Simulation summary

According to DFT (r2SCAN), CLYC (Cs2LiYCl6) (under uniaxial strain of -1% in the [110] direction) (remark: doubtful) has a harmonic mean of the directional hole effective masses of 1.603 m₀. At the PET-OMat-S (machine-learned potential) level, alpha-WO3 (P4/nmm, #129) (remark: doubtful) shows an energy per atom referenced to the Pbca structure of -0.290 meV/atom. At the Stillinger-Weber (force field) level, Cd5Zn2SSe6 (R3m, #160) (remark: without LO-TO splitting) shows a highest phonon wavenumber at q = 0 (without LO–TO splitting) of 365 1/cm. According to hybrid DFT (HSE06), Zn2NbAsO7 (C2/m, #12) has a calculated smallest direct gap of 4.948 eV. At the PW91 level, PbIn2O4 (Cc) (remark: doubtful) shows a harmonic mean of the directional hole effective masses of 3.455 m₀. At the DFT-PBE level, La2MoN2O2 (P-6m2, #187) (pressurized to 5 GPa) shows a magnetic moment per atom of 0.1 μ_B/atom. At the DFT-PBE level, gamma′-Ni3Ga shows a cell volume per atom of 12 Å³ per atom. Measurements on unstrained PbZrO3 (Pbam) find an electronic permittivity of 4.8 and a refractive index of 2.2 (at 589 nm, greatest principal value). At the DFT-PBEsol level, PbZrO3 (P4mm, #99) (same cell size and shape as PbTiO3) shows a lowest ω_opt(Γ) (< 0 if imaginary) of 66.35 1/cm, an average high-frequency dielectric constant of 6.653, an orientationally averaged refractive index in the long-wavelength limit of 2.579 and a double refraction (ne − no) of -0.090. According to HSE06@PBE, a sheet of MgSnS2 (+4% uniaxial strain along a shortest lattice vector, other dimensions held) has a calculated band gap Eg of 2.0 eV. According to PBE+D3(BJ), ordered WS0.5Se1.5 (P3m1, #156) has a lowest ω_opt(Γ) (< 0 if imaginary) of 27.55 1/cm, an average high-frequency dielectric constant of 12.79 and an orientationally averaged refractive index in the long-wavelength limit of 3.576. At the DFT-PBE level, Pt6GeSi2 (P-62m, #189) (biaxially strained by -2% in the (0001) plane) shows a cell volume per atom of 15 Å³ per atom. According to PET-OMAD-S (machine-learned potential), Ga2Al2N3As (Cm, #8) (under uniaxial strain of -0.75% in the [001] direction) has a cell volume per atom of 13 Å³ per atom. According to DFT-PBEsol, a 2D form of ordered NbSeS0.5Te0.5 has a N(E) within ~0.2 eV of EF of 0.859 states/eV per atom. At the SCAN level, ordered PtGe0.25Si0.75 (Pm, #6) shows a N(E) within ~0.2 eV of EF of 0.220 states/eV per atom. According to DFT-PBEsol, TiMoN (Imma) (+1% uniaxial strain along [010], other dimensions held) has a N(E) within ~0.2 eV of EF of 0.607 states/eV per atom, a strain energy of 1.758 meV/atom and a tension-positive uniaxial stress of 4.883 GPa. According to DFT-PBEsol, CsI (Fm-3m, #225) ((111) biaxial strain, ε∥ = +3%, ε⊥ = 0) has a mean nearest-neighbour distance of 3.893 Å, a shortest bond length from Cs to its first coordination sphere of 3.893 Å and a first-shell Cs bond distance (max.) of 3.893 Å.